DFT results

SiCl3OC(CH3)(CHC(CH3)(O))(a) → SiCl2OC(CH3)(CHC(CH3)(O))(a) + Cl(a) over ScSi(010) (Sc/Si-terminated, axes c < a < b)
functional: harmonic transition-state theory on r²SCAN+rVV10//rev-vdW-DF2
remark: the same calculation in rev-vdW-DF2 missed its lab check on barriers; a lower, chelated state may have been missed; it probably has a faster way to split
log10 kf(200 °C) in s⁻¹: 10.7
log10 kf(300 °C) in s⁻¹: 11.1
log10 kf(400 °C) in s⁻¹: 11.4